Computed values

CuGaSi2Sr (space group I-4m2), neutral Cu-on-Si antisite (CuSi), 25-atom cell
functional: r²SCAN
mean outward shift of the defect site's first shell of neighbours: -0.012 Å
largest shift of a host atom: 0.132 Å

ordered Sc0.5In0.125Ga0.375N (space group P3m1), neutral Ga-site vacancy (VGa) (site 2 of 3), 48-atom cell
functional: r²SCAN
remark: doubtful: the cells may differ in a second way, such as a distortion that only some of them made, so their differences needn't come from the stated change
mean outward shift of the defect site's first shell of neighbours: 1.358 Å

Mo3PtRhW3 (space group P-4m2), neutral Rh-on-Pt antisite (RhPt), 32-atom cell
functional: r²SCAN
mean outward shift of the defect site's first shell of neighbours: -0.011 Å
largest shift of a host atom: 0.013 Å

ordered InTe0.5Se0.375S0.125 (space group Pm), neutral Te-site vacancy (VTe) (site 1 of 4), 32-atom cell
functional: r²SCAN+D3(BJ)
mean outward shift of the defect site's first shell of neighbours: -0.299 Å
largest shift of a host atom: 0.323 Å